When a neutral Si-on-Co antisite defect (6-fold site) in Zr4Co7Ge3Si3 (R3m, #160) (34-site supercell) is calculated with r²SCAN, the mean outward NN displacement Δr around the defect is 0.076 Å and the largest displacement of a host atom is 0.123 Å.
We ran r²SCAN on the Ca2Mn2P2N (010) surface (C2/m, #12) (3.7 Å thick film) and found that its surface energy is 1.50 J/m².
When CaMgTi4O8 (Amm2) is calculated with GGA-PBEsol, the formation energy per atom is -2.98 eV atom⁻¹.
We ran r²SCAN on a Pb substitutional on Ge (next to 2 Ge, 4 Hf and 3 Zr) in ordered Hf0.5Zr0.5Ge (Pmc2_1, #26) (substitution level 1/16) and found that its substitution energy is 2.05 eV.
When a Li substitutional on Ni in CdNiC2O6 (R-3, #148) (substitution level 1/7) is calculated with r²SCAN+rVV10, the total spin magnetic moment of the cell is 11 Bohr magnetons and the largest local magnetic moment (spin contribution) is 1.646 Bohr magnetons.
When a Zr substitutional on Sc in Mg2ScTaO6 (R3, #146) (substitution level 1/4) is calculated with r²SCAN, the a-axis lattice constant is 5.214 Å, the length of lattice vector c is 14.08 Å, the average bond length at the dopant site (6 nearest neighbors) is 2.119 Å and the volumetric strain based on volume per atom is 0.732 %.
We ran r²SCAN on Mg6YSc3Co4 (Cm, #8) and found that its theoretical band gap is 0.00 eV.
When the Ca5PdAg4 (110) surface (P4/mmm, #123) (7.6 Å thick film) is calculated with GGA-PBEsol, the density of states N(E) averaged over approximately E_F ± 0.2 eV is 0.570 states/eV per atom.
When Ag6Al5 (Cm) is calculated with r²SCAN+SOC, the density of states N(E) averaged over approximately E_F ± 0.4 eV is 0.301 states/eV per atom.
When a neutral In vacancy (site 1 of 2) in In2Ga5AlP8 (P3m1, #156) (48-site supercell) is calculated with r²SCAN+D3(BJ)-ATM (remark: doubtful), the theoretical largest energy gap near the Fermi level is 0.569 eV.
We ran HSEsol on IrBiSe (P213) and found that its theoretical band gap is 1.19 eV.
We ran r²SCAN on a neutral Al vacancy (next to 10 Al and 1 Co) in MnCoAl12 (Amm2, #38) (28-site supercell) and found that its mean outward NN displacement Δr around the defect is -0.083 Å and its largest displacement of a host atom is 0.297 Å.
When a Li substitutional on Au in Sr2Au (I4/mcm, #140) (substitution level 1/8) is calculated with r²SCAN+SOC, the density of states N(E) averaged over approximately E_F ± 0.4 eV is 0.760 states/eV per atom.
We ran r²SCAN+SOC on Ti3WMo2B4 (Amm2, #38) and found that its density of states N(E) averaged over approximately E_F ± 0.4 eV is 0.349 states/eV per atom.
We ran r²SCAN on a Pd substitutional on Pt (site 1 of 2) in TiAl3-type VPt3 (substitution level 1/24) and found that its a-axis lattice constant is 3.863 Å, its length of lattice vector c is 7.886 Å, its average bond length at the dopant site (12 nearest neighbors) is 2.750 Å and its volumetric strain based on volume per atom is -0.110 %.
We ran TPSS on a neutral As vacancy (site 2 of 3) in AlB3PAs3 (Pm, #6) (32-site supercell) and found that its density of states N(E) averaged over approximately E_F ± 0.4 eV is 0.117 states/eV per atom.
When the BaCo2Ge2 (100) surface (I4/mmm, #139) (5.9 Å thick film) is calculated with HSE, the theoretical band gap is 0.00 eV.
When the (110) surface of CsIF (I4/mmm) (6.2 Å film) is calculated with PBEsol+D3, the theoretical band gap is 2.10 eV.
We ran GGA-PBEsol on a neutral I-on-C antisite defect in Ba2CN2I2 (C2/m, #12) (28-atom supercell, elemental reference states) and found that its formation enthalpy is 5.16 eV.
When a neutral Cd interstitial in Cd2BiAsO6 (Cmc21) (40-atom cell, from the pure elements) is calculated with GGA-PBEsol, the formation enthalpy is 2.79 eV.
We ran GGA-PBEsol on a (100)-oriented film of RuCoNiAl (approximately 7 Å thick, with Ti on the outermost Al sites) and found that its mean NN distance is 2.453 Å, its thickness excluding van der Waals radii is 5.525 Å and its minimum distance d_min from a substitution site to any atom in the rest of the slab is 2.456 Å.
When a Li substitutional on Co in Co3Si (P6_3/mmc, #194) (substitution level 1/18) is calculated with r²SCAN, the a-axis lattice constant is 4.907 Å, the length of lattice vector c is 3.910 Å, the average bond length at the dopant site (12 nearest neighbors) is 2.441 Å and the volumetric strain based on volume per atom is 0.207 %.
We ran HSE on BaMg2Ga6 (Immm) and found that its density of states N(E) averaged over approximately E_F ± 0.2 eV is 0.265 states/eV per atom.
When the Y4ScAs5 (100) surface (I4/m, #87) (9.0 Å thick film) is calculated with HLE17, the theoretical band gap is 0.36 eV.
When BaGeAs2 (I-42d, #122) is calculated with PET-MAD-S 1.6 (machine-learned potential), the G_Hill is 19.76 GPa, the Young's modulus (Voigt–Reuss–Hill average) is 51.56 GPa, the elastic stiffness coefficient c11 is 95.60 GPa, the elastic stiffness coefficient c12 is 43.32 GPa, the elastic stiffness coefficient c13 is 28.12 GPa and the elastic stiffness coefficient c33 is 44.13 GPa.
We ran r²SCAN on a W substitutional on Nb in NbCoAl (I4mm, #107) (substitution level 1/9) and found that its substitution energy is 0.57 eV.
When an Y substitutional on La in La2Cu3Ga4Al (P-4m2, #115) (substitution level 1/8) is calculated with r²SCAN, the a-axis lattice constant is 4.209 Å, the length of lattice vector c is 10.46 Å, the average bond length at the dopant site (16 nearest neighbors) is 3.257 Å and the volumetric strain based on volume per atom is -1.022 %.
We ran BEEF-vdW on the GaAlB2P4 (010) surface (Cm, #8) (5.2 Å thick film) (remark: doubtful: it includes the strain energy of another functional's geometry) and found that its surface energy is 1.04 J/m².
We ran rVV10 on a Sn substitutional on Ga (site 1 of 3) in ordered In0.25Ga0.75S (R3m, #160) (substitution level 1/12) (remark: doubtful: the moment doesn't fit the electron count, so bands are partly filled on this k-mesh) and found that its total spin magnetic moment of the cell is 0.556 Bohr magnetons and its largest local magnetic moment (spin contribution) is 0.070 Bohr magnetons.
When the Hf2CSi (11-20) surface (P6_3/mmc, #194) (4.9 Å thick film) is calculated with HSE, the density of states N(E) averaged over approximately E_F ± 0.2 eV is 0.498 states/eV per atom.
When Ti4C2PSe (P-6m2, #187) is calculated with r²SCAN+D3(BJ)-ATM, the density of states N(E) averaged over approximately E_F ± 0.4 eV is 0.404 states/eV per atom.
When the (100) surface of SnTaO3 (C2) (5.2 Å film) is calculated with HSE (remark: doubtful: it includes the strain energy of another functional's geometry), the surface energy is 0.59 J/m².